{"compound": "LaNb7O12", "space_group": "P21/c", "method": "DFT-r2SCAN", "O 2p electron count per atom (filled states)": 4.9, "centroid of the occupied O 2p PDOS (E_VBM = 0) [eV]": -5.21}
{"compound": "P2Se3", "space_group": "P21/c, No. 14", "method": "r²SCAN+rVV10", "P 3p electron count per atom (filled states)": 3.0, "Se 4p electron count per atom (filled states)": 4.2, "centroid of the occupied Se 4p PDOS (E_VBM = 0) [eV]": -2.72}
{"compound": "K4SmNp3O12", "space_group": "P-1", "method": "r²SCAN+U", "Np 5f electron count per atom (filled states)": 3.6, "centroid of the occupied Np 5f PDOS (E_VBM = 0) [eV]": -2.07, "O 2p electron count per atom (filled states)": 4.7, "centroid of the occupied O 2p PDOS (E_VBM = 0) [eV]": -2.84}
{"compound": "C7H2NBr2Cl", "space_group": "P21/m, No. 11", "method": "r²SCAN+rVV10", "Br 4p electron count per atom (filled states)": 4.9, "centroid of the occupied Br 4p PDOS (E_VBM = 0) [eV]": -2.12, "Cl 3p electron count per atom (filled states)": 5.0, "centroid of the occupied Cl 3p PDOS (E_VBM = 0) [eV]": -3.15}
{"compound": "Ta8Ti", "space_group": "I4/mmm, No. 139", "method": "DFT-r2SCAN", "Ti 3d electron count per atom (filled states)": 2.8, "titanium 3d band centre (filled states only, Fermi level at zero) [eV]": -1.16, "Ta 5d electron count per atom (filled states)": 4.1, "tantalum 5d band centre (filled states only, Fermi level at zero) [eV]": -1.70}
{"compound": "AlAu2EuSi", "space_group": "P4/nmm, No. 129", "method": "DFT-r2SCAN", "Al 3p electron count per atom (filled states)": 2.3, "aluminum 3p band centre (filled states only, Fermi level at zero) [eV]": -3.26, "Si 3p electron count per atom (filled states)": 3.0, "silicon 3p band centre (filled states only, Fermi level at zero) [eV]": -3.49}
{"compound": "La4SbSnTe2", "space_group": "P2/m, No. 10", "method": "r²SCAN+rVV10", "La 5d electron count per atom (filled states)": 2.0, "lanthanum 5d band centre (filled states only, Fermi level at zero) [eV]": -2.58, "La 4f electron count per atom (filled states)": 0.2, "lanthanum 4f band centre (filled states only, Fermi level at zero) [eV]": -1.89, "Sn 5s electron count per atom (filled states)": 1.3, "tin 5s band centre (filled states only, Fermi level at zero) [eV]": -6.83}
{"compound": "CaLaMg2Sn2", "space_group": "P-3m1, No. 164", "method": "DFT-r2SCAN", "Sn 5p electron count per atom (filled states)": 3.9, "tin 5p band centre (filled states only, Fermi level at zero) [eV]": -2.37}
{"compound": "La4Ru3C5", "space_group": "C2/m", "method": "DFT-r2SCAN", "C 2p electron count per atom (filled states)": 3.1, "carbon 2p band centre (filled states only, Fermi level at zero) [eV]": -4.45}
{"compound": "C8H12N2NiO4S2", "space_group": "P21, No. 4", "method": "r²SCAN+rVV10", "C 2p electron count per atom (filled states)": 2.6, "centroid of the occupied C 2p PDOS (E_VBM = 0) [eV]": -6.36, "O 2p electron count per atom (filled states)": 4.7, "centroid of the occupied O 2p PDOS (E_VBM = 0) [eV]": -4.25, "S 3p electron count per atom (filled states)": 4.0, "centroid of the occupied S 3p PDOS (E_VBM = 0) [eV]": -2.89}
{"compound": "Yb2PtGe6", "space_group": "Amm2", "method": "DFT-r2SCAN", "Yb 5d electron count per atom (filled states)": 2.0, "ytterbium 5d band centre (filled states only, Fermi level at zero) [eV]": -3.95, "Yb 4f electron count per atom (filled states)": 13.7, "ytterbium 4f band centre (filled states only, Fermi level at zero) [eV]": -0.35, "Pt 5d electron count per atom (filled states)": 8.9, "platinum 5d band centre (filled states only, Fermi level at zero) [eV]": -4.25}
{"compound": "In2NiTi6", "space_group": "P-62m, No. 189", "method": "DFT-r2SCAN", "Ti 3d electron count per atom (filled states)": 2.9, "titanium 3d band centre (filled states only, Fermi level at zero) [eV]": -1.17, "Ni 3d electron count per atom (filled states)": 8.7, "nickel 3d band centre (filled states only, Fermi level at zero) [eV]": -2.86, "In 5s electron count per atom (filled states)": 1.2, "indium 5s band centre (filled states only, Fermi level at zero) [eV]": -5.87}
{"compound": "kalicinite (KHCO3)", "method": "r²SCAN+rVV10", "K 3p electron count per atom (filled states)": 6.0, "centroid of the occupied K 3p PDOS (E_VBM = 0) [eV]": -11.19, "H 1s electron count per atom (filled states)": 0.4, "centroid of the occupied H 1s PDOS (E_VBM = 0) [eV]": -8.28, "C 2p electron count per atom (filled states)": 1.5, "centroid of the occupied C 2p PDOS (E_VBM = 0) [eV]": -5.77}
{"compound": "AtF2NaO2", "space_group": "Cmcm, No. 63", "method": "DFT-r2SCAN", "At 6p electron count per atom (filled states)": 1.9, "centroid of the occupied At 6p PDOS (E_VBM = 0) [eV]": -4.55, "O 2p electron count per atom (filled states)": 4.9, "centroid of the occupied O 2p PDOS (E_VBM = 0) [eV]": -1.37, "F 2p electron count per atom (filled states)": 5.6, "centroid of the occupied F 2p PDOS (E_VBM = 0) [eV]": -3.17}
{"compound": "AgCsHgTe2", "space_group": "C2/m, No. 12", "method": "r²SCAN+rVV10", "Cs 5p electron count per atom (filled states)": 6.0, "centroid of the occupied Cs 5p PDOS (E_VBM = 0) [eV]": -9.15, "Ag 4d electron count per atom (filled states)": 9.9, "centroid of the occupied Ag 4d PDOS (E_VBM = 0) [eV]": -4.16, "Hg 5d electron count per atom (filled states)": 10, "centroid of the occupied Hg 5d PDOS (E_VBM = 0) [eV]": -7.30}
{"compound": "PtTe2", "space_group": "Pnma, No. 62", "method": "r²SCAN+rVV10", "Pt 5d electron count per atom (filled states)": 8.8, "platinum 5d band centre (filled states only, Fermi level at zero) [eV]": -4.21, "Te 5s electron count per atom (filled states)": 1.9, "tellurium 5s band centre (filled states only, Fermi level at zero) [eV]": -12.02, "Te 5p electron count per atom (filled states)": 4.1, "tellurium 5p band centre (filled states only, Fermi level at zero) [eV]": -3.93}
{"compound": "AlGe2Y2", "space_group": "Immm, No. 71", "method": "DFT-r2SCAN", "Ge 4p electron count per atom (filled states)": 3.0, "germanium 4p band centre (filled states only, Fermi level at zero) [eV]": -2.81}
{"compound": "La2ON", "space_group": "P-3m1", "method": "DFT-r2SCAN", "La 5d electron count per atom (filled states)": 1.5, "lanthanum 5d band centre (filled states only, Fermi level at zero) [eV]": -3.01, "La 4f electron count per atom (filled states)": 0.2, "lanthanum 4f band centre (filled states only, Fermi level at zero) [eV]": -2.97, "O 2p electron count per atom (filled states)": 4.8, "oxygen 2p band centre (filled states only, Fermi level at zero) [eV]": -4.92}
{"compound": "Cs2PdSTe", "space_group": "Imm2, No. 44", "method": "r²SCAN+rVV10", "Cs 5p electron count per atom (filled states)": 6.0, "centroid of the occupied Cs 5p PDOS (E_VBM = 0) [eV]": -8.95, "Pd 4d electron count per atom (filled states)": 9.2, "centroid of the occupied Pd 4d PDOS (E_VBM = 0) [eV]": -2.31, "Te 5s electron count per atom (filled states)": 1.8, "centroid of the occupied Te 5s PDOS (E_VBM = 0) [eV]": -10.71}
{"compound": "BaIrLa", "space_group": "R-3m, No. 166", "method": "r²SCAN+rVV10", "Ir 5d electron count per atom (filled states)": 8.3, "iridium 5d band centre (filled states only, Fermi level at zero) [eV]": -2.29}
{"compound": "Sc6SnZr", "space_group": "P4/mmm, No. 123", "method": "DFT-r2SCAN", "Sn 5p electron count per atom (filled states)": 3.4, "tin 5p band centre (filled states only, Fermi level at zero) [eV]": -2.50}
{"compound": "PSiZn", "space_group": "C2/m, No. 12", "method": "DFT-r2SCAN", "Zn 3d electron count per atom (filled states)": 10, "zinc 3d band centre (filled states only, Fermi level at zero) [eV]": -7.83, "Si 3p electron count per atom (filled states)": 2.7, "silicon 3p band centre (filled states only, Fermi level at zero) [eV]": -4.78, "P 3p electron count per atom (filled states)": 4.4, "phosphorus 3p band centre (filled states only, Fermi level at zero) [eV]": -3.84}
{"compound": "F3PS4Sn3", "space_group": "R3, No. 146", "method": "DFT-r2SCAN", "Sn 5s electron count per atom (filled states)": 1.8, "centroid of the occupied Sn 5s PDOS (E_VBM = 0) [eV]": -4.29, "Sn 5p electron count per atom (filled states)": 1.1, "centroid of the occupied Sn 5p PDOS (E_VBM = 0) [eV]": -2.90, "P 3p electron count per atom (filled states)": 1.8, "centroid of the occupied P 3p PDOS (E_VBM = 0) [eV]": -4.85}
{"compound": "BaCaGa4", "space_group": "Imm2, No. 44", "method": "DFT-r2SCAN", "Ba 5p electron count per atom (filled states)": 5.9, "barium 5p band centre (filled states only, Fermi level at zero) [eV]": -13.91, "Ga 4s electron count per atom (filled states)": 1.2, "gallium 4s band centre (filled states only, Fermi level at zero) [eV]": -6.51, "Ga 4p electron count per atom (filled states)": 2.5, "gallium 4p band centre (filled states only, Fermi level at zero) [eV]": -2.81}
{"compound": "VMnRu", "space_group": "P3m1", "method": "DFT-r2SCAN", "V 3d electron count per atom (filled states)": 3.8, "vanadium 3d band centre (filled states only, Fermi level at zero) [eV]": -2.45, "Mn 3d electron count per atom (filled states)": 5.7, "manganese 3d band centre (filled states only, Fermi level at zero) [eV]": -2.75, "Ru 4d electron count per atom (filled states)": 7.4, "ruthenium 4d band centre (filled states only, Fermi level at zero) [eV]": -3.14}
{"compound": "AgMnRbTe2", "space_group": "Cmme, No. 67", "method": "r²SCAN+rVV10", "Rb 4p electron count per atom (filled states)": 6.0, "centroid of the occupied Rb 4p PDOS (E_VBM = 0) [eV]": -11.38, "Ag 4d electron count per atom (filled states)": 9.9, "centroid of the occupied Ag 4d PDOS (E_VBM = 0) [eV]": -3.71, "Mn 3d electron count per atom (filled states)": 5.5, "centroid of the occupied Mn 3d PDOS (E_VBM = 0) [eV]": -2.73}
{"compound": "C6H17Cl2N3O5Pt", "space_group": "P-1, No. 2", "method": "r²SCAN+rVV10", "N 2p electron count per atom (filled states)": 3.9, "centroid of the occupied N 2p PDOS (E_VBM = 0) [eV]": -5.87, "H 1s electron count per atom (filled states)": 0.6, "centroid of the occupied H 1s PDOS (E_VBM = 0) [eV]": -5.56, "Pt 5d electron count per atom (filled states)": 7.9, "centroid of the occupied Pt 5d PDOS (E_VBM = 0) [eV]": -3.52}
{"compound": "Na3Np2PuSe6", "space_group": "C2/m, No. 12", "method": "r²SCAN+rVV10", "Np 6d electron count per atom (filled states)": 2.0, "Np 5f electron count per atom (filled states)": 4.2, "centroid of the occupied Np 5f PDOS (E_VBM = 0) [eV]": -0.69, "Pu 6d electron count per atom (filled states)": 2.0, "Pu 5f electron count per atom (filled states)": 5.4, "centroid of the occupied Pu 5f PDOS (E_VBM = 0) [eV]": -0.77}
{"compound": "CoMoTi2", "space_group": "P4/mmm, No. 123", "method": "DFT-r2SCAN", "Ti 3d electron count per atom (filled states)": 2.9, "titanium 3d band centre (filled states only, Fermi level at zero) [eV]": -1.82, "Mo 4d electron count per atom (filled states)": 5.5, "molybdenum 4d band centre (filled states only, Fermi level at zero) [eV]": -1.89, "Co 3d electron count per atom (filled states)": 7.8, "cobalt 3d band centre (filled states only, Fermi level at zero) [eV]": -2.24}
{"compound": "ZrNiGe", "space_group": "P21/m", "method": "DFT-r2SCAN", "Ge 4p electron count per atom (filled states)": 3.2, "germanium 4p band centre (filled states only, Fermi level at zero) [eV]": -3.56}
{"compound": "C2InTi3", "space_group": "P63/mmc, No. 194", "method": "DFT-r2SCAN", "Ti 3d electron count per atom (filled states)": 2.8, "titanium 3d band centre (filled states only, Fermi level at zero) [eV]": -2.59, "In 5s electron count per atom (filled states)": 1.2, "indium 5s band centre (filled states only, Fermi level at zero) [eV]": -5.44, "In 5p electron count per atom (filled states)": 2.3, "indium 5p band centre (filled states only, Fermi level at zero) [eV]": -2.84}
{"compound": "Br6FrRe", "space_group": "C2/c, No. 15", "method": "r²SCAN+rVV10", "Re 5d electron count per atom (filled states)": 5.1, "rhenium 5d band centre (filled states only, Fermi level at zero) [eV]": -3.33, "Br 4p electron count per atom (filled states)": 5.3, "bromine 4p band centre (filled states only, Fermi level at zero) [eV]": -2.22}